DFT results

An O atom (bonded to 1 Ga and 2 Zn; 3.63 Å from the defect) at interstitial H (charge -1; as a hydroxyl; nearest metals Ga at 2.4 Å, In at 2.4 Å, Zn at 2.4 Å, In at 2.7 Å and Ga at 3.4 Å) in amorphous InGaZnO4 (cooled at 3 K/ps) was studied in DFT-r2SCAN (remark: such values missed their lab check; a learned potential made the glass; metals trap two of the electrons, and in HSE06 such forms are almost never as stable as charge +1; includes a lasting rearrangement of the glass), where its nuclear quadrupole coupling constant C_Q of ¹⁷O equals 3.05 MHz and its ηQ equals 0.49.